Computed values

| formula | space group | system | theory | remark | result |
|---|---|---|---|---|---|
| Ca$_2$LaNbO$_6$ | Pc, #7 | Mo replacing Nb, 1/4 substitution | DFT (PBEsol) | - | M$_{tot}$ per cell 1 μB; highest spin moment of any atom 0.513 μB |
| SnSi$_3$C$_2$Ge$_2$ | Fmm2, #42 | - | DFT (r2SCAN) | - | atomic volume 16.4 Å^3/atom |
| Sc$_2$TiNbGe$_2$ | P-4m2, #115 | - | DFT (r2SCAN) | - | heat of formation -0.78 eV per atom |
| Cd5STe4 | Cm | (010) surface, 4.5 Å film | DFT (r2SCAN) | - | electron affinity (EA) 3.32 eV |
| In$_3$GaP$_2$Sb$_2$ | Pm, #6 | neutral vacant P site (next to 2 Ga and 2 In), supercell of 32 atoms | r2SCAN+D3(BJ)+SOC | - | density of states within about 0.4 eV of the Fermi energy 0.179 states/eV per atom |
| Ta$_3$Pd$_2$ | I4/mmm, #139 | - | DFT (PBEsol) | - | heat of formation -0.31 eV per atom |
| NbW2Mo | Immm | - | DFT (LDA) | - | density of states within about 0.4 eV of the Fermi energy 0.471 states/eV per atom |
| LiMg$_3$Rh$_4$Zn$_4$ | Cm, #8 | - | HSE12+SOC | - | density of states within about 0.4 eV of the Fermi energy 0.234 states/eV per atom |
| Pd$_7$Cu$_4$In | P-1, #2 | - | optPBE-vdW | - | density of states within about 0.4 eV of the Fermi energy 0.585 states/eV per atom |
| tetragonal spinel GeCu$_2$O$_4$ | - | Al replacing Cu, 1/8 substitution | DFT (PBEsol) | doubtful: it relaxed to a cell whose proportions differ from the given one's by over 8% | M$_{tot}$ per cell 0.585 μB; highest spin moment of any atom 0.585 μB |
| Ti6PdIn | Pm-3 | - | DFT (r2SCAN) | - | lattice constant a 5.134 Å |
| Ba$_2$MgAu$_4$Zn$_3$ | P-4m2, #115 | neutral vacant Zn site (4-fold site), vs. pure elements, 30 atoms/cell | DFT (PBEsol) | - | formation enthalpy 0.90 eV |
| Fr8HfZrTe8 | Amm2 | - | vdW-DF2 | doubtful: it includes the strain energy of another functional's geometry | heat of formation -1.08 eV per atom |
| Sr$_2$PdCu$_3$Sn$_4$ | C222, #21 | - | DFT (r2SCAN) | - | lattice constant a 6.461 Å; unit-cell edge length b 6.492 Å; c 10.70 Å |
| Au$_5$Ag$_4$Zn$_4$ | P-1, #2 | - | r2SCAN+SOC | doubtful | density of states within about 0.4 eV of the Fermi energy 0.299 states/eV per atom |
| haydeeite (MgH$_6$Cu$_3$O$_6$Cl$_2$) | - | - | hybrid DFT (HSE06) | - | theoretical E$_{gap}$ (HOMO-LUMO) 3.789 eV; highest spin moment of any atom 0.739 μB |